Simulation summary

- an O vacancy in amorphous In-Ga-Zn oxide (In:Ga:Zn = 1:3:6), mean over 3 sites with 1 Ga + 2 Zn around the O site: HSE06 (remark: a learned potential made the glass; probably too shallow; leaves out levels buried in the valence band; some of its traps are shallow in r2SCAN, and may ionise in a larger cell) filled Kohn-Sham defect level relative to the conduction band minimum, charge 0 -1.75 eV
- Ni_3 adsorbed on the (2×2) O(hcp)/Ru(0001) surface at 0.25 ML O coverage: r2SCAN+rVV10 (remark: the slab's magnetism may be an artefact; this method missed its lab check; reactions weren't searched for, so a lower one may exist) energy of a surface-bond-breaking form relative to the ground-state intact form -0.36 eV
- gaseous RhF, name: rhodium monofluoride: B2GP-PLYP-D3(BJ)//ωB97X-D3(BJ) (remark: the singlet is spin-contaminated, so the true gap may differ much) ΔE(triplet → singlet) excluding zero-point energy 0.22 eV
- gaseous Mo(C2H4)(CO)3⁺, doublet, cation of: tricarbonyl(ethylene)molybdenum: ωB97X-D3(BJ) zero-point vibrational energy 2.135 eV
- wurtzite AlN containing 50 at.% scandium relative to total cations, (0001) film with εxx = εyy = +1% in the film plane, one Al24Sc24N48 SQS supercell, all dipoles reversed together via the layered hexagonal structure: HSE06 on r2SCAN+rVV10 geometries computed band gap (at the transition state) 2.07 eV
- reaction Mo(Cp)* → Mo(cyclo[CCHCHCHCH])* + H* on Si-terminated Mo3Si(110): optB88-vdW//rev-vdW-DF2 (remark: the same calculation in rev-vdW-DF2 missed its lab check) activation energy from the adsorbed reactant 1.70 eV
- non-crystalline SiO2 with 4.1 surface OH groups per square nanometer, reaction O-[C3H9Si]* + MoF6 → O-MoF5* + [C3H9Si]F at a full inhibitor layer of (dimethylamino)trimethylsilane (bound by SiMe3(NMe2) + H* → SiC3H9* + C2H7N; 2.8 per nm²), 10 Pa gas pressure, 1.45 nm² cell: transition-state theory on r2SCAN+rVV10 (remark: not checked against measurements; one patch of a glass that a learned potential made; the slab has a lower form; with estimated vibrations) log10(r_net / s⁻¹) per site at 250 °C, competing reactions neglected -13.2, log10(r_net / s⁻¹) per site at 400 °C, competing reactions neglected -10.1, log10(r_net / s⁻¹) per site at 550 °C, competing reactions neglected -8.1
- bare TiN(100) slab, reaction [C4H9S]* + SiH2I2 → I* + [C4H9S]SiH2I* at a full inhibitor layer of butanethiol (bound by BuSH → C4H9S* + ½ H2; 5.6 per nm²), less one molecule per cell,, 1.78 nm² surface unit cell: r2SCAN+rVV10 (remark: other bonds change too; the reference layer relaxed to a lower form) q_Bader of the reacting Ti atom at the transition state 1.86 e, q_Bader of the reacting S atom at the transition state -0.56 e, q_Bader of the reacting Si atom at the transition state 2.35 e, q_Bader of the reacting I atom at the transition state -0.51 e
- interstitial H in amorphous In-Zn oxide (In:Zn = 1:5), charge -1, with H bonded to Zn at 1.71 Å, In at 1.87 Å, and 2.49 Å from the nearest O: r2SCAN (remark: a learned potential made the glass; this method's wavenumbers just missed their lab check) largest harmonic wavenumber of the hydrogen vibrations 1556 cm^-1, Bader charge of H -0.44 e
- a shorted capacitor of polar (Pca21) Hf0.5Zr0.5O2 (111) between Pd(111) electrodes, 6 cation planes thick, ordered alloy, fcc Pd strained to fit the film, abrupt single-domain model, polarization counted from cubic fluorite, planes counted from the interface that the polarization points away from: r2SCAN+rVV10 (remark: not checked against measurements) average atoms-in-molecules (AIM) charge per cation in cation layer 1 2.62 e, average atoms-in-molecules (AIM) charge per cation in cation layer 2 2.67 e, average atoms-in-molecules (AIM) charge per cation in cation layer 3 2.67 e, average atoms-in-molecules (AIM) charge per cation in cation layer 4 2.67 e, average atoms-in-molecules (AIM) charge per cation in cation layer 5 2.67 e, average atoms-in-molecules (AIM) charge per cation in cation layer 6 2.56 e
- monoclinic HfO2 (P21/c), interstitial Cu, charge -1, atom: Cu with 4 O at 1.95 to 2.38 Å and 5 Hf at 2.54 to 2.81 Å, part of the defect: HSE06 ΔSCF on r2SCAN geometries (remark: such values missed their lab check, which had only other elements) Cu 2p BE shift referenced to the copper-on-hafnium defect with charge -3 2.39 eV
- 4H-silicon carbide, Mg_Si–V_C center, on a hexagonal Si lattice site and a quasi-cubic C lattice site, total spin moment 1 μB in the +1 charge state and 0 μB in the 0 charge state: r2SCAN + one-dimensional multiphonon theory with HSE06 coupling (remark: near or past the s-wave limit, so it only shows fast capture; such values missed their lab check badly, and real capture can be far faster) direct MPE hole capture cross section at 300 K (initial charge 0) 1.4e-14 cm²
- Si(100)-2×1:H, with a single H on every dimer atom, reaction Si-H* + PH3 → Si-PH2* + H2, 10 Pa gas pressure, 1.18 nm² cell: transition-state theory on optB88-vdW//r2SCAN+rVV10 (remark: r2SCAN+rVV10 missed its lab check on sticking probabilities; with estimated vibrations) log10 of the forward rate constant from the adsorbed state (s⁻¹) at 250 °C -8.6
- H/Ge(100)-(2×1) with H-Ge-Ge-H dimers, etch step (*Ge)2(*GeH)GeH + H2O(g) → (*Ge)2(*GeH)Ge(OH) + H2(g) (H2O replacing H), 1.28 nm² supercell: transition-state theory on r2SCAN+rVV10 (remark: this method missed its lab check on barriers) log10 of the forward rate per vacant site (s⁻¹) from the gas at a reactant partial pressure of 1 Torr and 25 °C -22.8, log10 of the forward rate per vacant site (s⁻¹) from the gas at a reactant partial pressure of 1 Torr and 250 °C -11.8, log10 of the forward rate per vacant site (s⁻¹) from the gas at a reactant partial pressure of 1 Torr and 600 °C -5.7, log₁₀ of the surface reaction rate constant k (s⁻¹) from the adsorbed state at 25 °C -17.9, log₁₀ of the surface reaction rate constant k (s⁻¹) from the adsorbed state at 250 °C -5.4
- aqueous cleavage of the Si-Si bond of SiF-Si under the dimer of a nine-atom cage cut from Si(100) and capped with H (a cluster model of silicon) by F⁻, 3 extra explicit H2O, [etchant] = 1 M, associative pathway: PBE0-D3(BJ)/SMD//B3LYP-D4 (remark: this method missed its lab check; in ωB97M-V/SMD it lies below a neighboring minimum, so is no barrier from that side) free energy of the Si–F bond-forming transition state TS1 relative to the isolated reactants at 25 °C 34.4 kJ/mol
- a shorted capacitor of polar (Pca21) Hf0.5Zr0.5O2 (001) between W(110) electrodes, 8 cation planes thick, ordered alloy, bcc W strained to fit the film, abrupt single-domain model, polarization counted from cubic fluorite, with 1 O removed for each outermost cation at its top interface, polarized away from the top interface, at the interface that the polarization points toward: r2SCAN+rVV10 (remark: not checked against measurements) distance between the film's outermost cation plane and the first electrode plane 2.55 Å, rumpling of the electrode's first atomic plane 0.34 Å, Bader charge per unit area of the electrode half nearer the interface -0.13 e/nm², mean O Bader charge (outermost O sites of the film) -1.26 e, largest outward offset of the film's O from its terminal cation layer 0.89 Å
- interstitial-type O defect near the boundary of non-crystalline Al2O3 on non-crystalline InGaZnO4, 2.3 Å into the amorphous Al2O3 from interface 1, bonded to 1 Al + 1 In + 1 O at charge +1, bonded to 2 Al + 1 In at charge -2: HSE06 (remark: one site in one model; shallow levels aren't counted; includes a wider rearrangement of the stack) stable charge state q at EF = EV (amorphous InGaZnO4) 1 e, q at EF = E_CBM of amorphous InGaZnO4 -2 e
- gaseous NbF4: ωB97M-V//ωB97X-D3(BJ) spin multiplicity M of the ground electronic state 2
- amorphous In-Ga-Zn oxide (In:Ga:Zn = 1:2:1), O atom (bonded to 1 In, 2 Ga and 1 Zn at 1.85 to 2.44 Å), defect-free, quenched sample 2: r2SCAN with semicore states (remark: such values missed their lab check; a learned potential made the glass) nuclear quadrupole coupling constant C_Q of ¹⁷O -3.32 MHz
- SiH3OCH(CH2N(CH3)2)(CH3) on a δ-Ni2Si(100) surface with an outermost Ni layer (Miller indices for b < a < c): rev-vdW-DF2 (remark: some starts fell apart, so it may be short-lived) smallest bond length between N of the adsorbate and Ni of the surface 2.06 Å, smallest bond length between Si of the adsorbate and Ni of the surface 2.26 Å, smallest bond length between H of the adsorbate and Ni of the surface 1.55 Å, d(C–C) in the adsorbate 1.52 Å, d_max(C-N) within the adsorbate 1.50 Å, C–O bond length in the adsorbate 1.43 Å
- Br-covered Cu(100) (3.9 Br atoms per nm² on the terrace), etch step *CuBr + *Br → CuBr2(g) (the Cu is an adatom, and takes Br from the terrace), surface unit cell of 1.01 nm²: rev-vdW-DF2//r2SCAN+rVV10 (remark: not checked against measurements; its electronic state is in doubt; the open-shell product is less sure) reaction energy including product desorption 3.20 eV, E_des of the gaseous product 3.33 eV
- amorphous In-Ga-Zn oxide (In:Ga:Zn = 1:3:2), O atom (of a hydroxyl; neighbours Zn at 1.97 Å (which has 4 O), In at 2.11 Å (6 O); H at 0.984 Å; 0.98 Å from the defect) at interstitial H (charge +1; as a hydroxyl; nearest metals Zn at 2.5 Å, In at 2.7 Å, Zn at 2.8 Å, Ga at 3.0 Å and Zn at 3.0 Å): LAK on r2SCAN geometries (remark: such values missed their lab check; a learned potential made the glass) nuclear quadrupole coupling constant C_Q of ¹⁷O -6.14 MHz, EFG asymmetry parameter η 0.70
- In-Ga-Zn oxide (amorphous, 4:2:3 metal atomic ratio), O atom (bonded to 2 In and 1 Zn at 1.89 to 2.09 Å), defect-free, melt-quenched sample 2: r2SCAN with semicore states (remark: such values missed their lab check; a learned potential made the glass) nuclear quadrupole coupling constant C_Q of ¹⁷O 4.09 MHz
- indium gallium zinc oxide (R3m, rhombohedral), Hf_In: HSE06 + a hydrogenic model with r2SCAN's band mass (remark: spin-orbit coupling matters here, and is left out; less sure for a partly filled d or f shell; the host's gap may be too narrow; this method missed its lab check) (+/0) charge transition level above the VBM 3.01 eV, (+/0) charge transition level below the CBM 0.03 eV